r²SCAN gives monoclinic Eu₄B₄O₁₁F₂ (C2/c) an average QTAIM atomic volume of Eu of 14.5 Å^3, an average QTAIM atomic volume of B of 1.3 Å^3, an average QTAIM atomic volume of O of 12.1 Å^3 and an average QTAIM atomic volume of F of 12.2 Å^3.
r²SCAN predicts that orthorhombic Fe₄TmSi₂ (Pnnm) has an average QTAIM atomic volume of Tm of 14.3 Å^3, an average QTAIM atomic volume of Fe of 12.6 Å^3 and an average QTAIM atomic volume of Si of 16.4 Å^3.
r²SCAN predicts that monoclinic Au₆RhTi₂ (C2/m) has an average QTAIM atomic volume of Ti of 9.8 Å^3, an average QTAIM atomic volume of Rh of 16.5 Å^3 and an average QTAIM atomic volume of Au of 18.8 Å^3.
r²SCAN gives tetragonal Pd₉Zr₂Ge (P4/mmm) an average QTAIM atomic volume of Zr of 12.3 Å^3, an average QTAIM atomic volume of Pd of 16.5 Å^3 and an average QTAIM atomic volume of Ge of 14.2 Å^3.
r²SCAN predicts that triclinic Sn₂S₃O₁₂ (P1̄) has an average QTAIM atomic volume of Sn of 16.0 Å^3, an average QTAIM atomic volume of S of 3.5 Å^3 and an average QTAIM atomic volume of O of 15.3 Å^3.
r²SCAN+U predicts that KPbCeBr6 (P-31c) has an average QTAIM atomic volume of K of 23.5 Å^3, an average QTAIM atomic volume of Pb of 25.6 Å^3, an average QTAIM atomic volume of Ce of 21.2 Å^3 and an average QTAIM atomic volume of Br of 45.3 Å^3.
r²SCAN gives hexagonal Al₃RhCa₂ (P6₃/mmc) an average QTAIM atomic volume of Ca of 13.9 Å^3, an average QTAIM atomic volume of Rh of 33.0 Å^3 and an average QTAIM atomic volume of Al of 19.1 Å^3.
r²SCAN gives ScPd5Al (P4/mmm) an average QTAIM atomic volume of Sc of 10.0 Å^3, an average QTAIM atomic volume of Pd of 19.2 Å^3 and an average QTAIM atomic volume of Al of 5.6 Å^3.
r²SCAN predicts that Mg2Pd8Bi (C2/m) has an average QTAIM atomic volume of Mg of 5.5 Å^3, an average QTAIM atomic volume of Pd of 18.3 Å^3 and an average QTAIM atomic volume of Bi of 18.6 Å^3.
r²SCAN gives triclinic W₂AmCuO₈ (P1̄) an average QTAIM atomic volume of Cu of 13.8 Å^3, an average QTAIM atomic volume of Am of 17.2 Å^3, an average QTAIM atomic volume of W of 9.3 Å^3 and an average QTAIM atomic volume of O of 13.5 Å^3.
r²SCAN+rVV10 predicts that tetragonal KFrTe₄ (P4/mmm) has an average QTAIM atomic volume of Fr of 44.0 Å^3, an average QTAIM atomic volume of K of 22.8 Å^3 and an average QTAIM atomic volume of Te of 41.5 Å^3.
r²SCAN predicts that Cs5Au4Cl (Immm) has an average QTAIM atomic volume of Cs of 41.0 Å^3, an average QTAIM atomic volume of Au of 52.4 Å^3 and an average QTAIM atomic volume of Cl of 41.9 Å^3.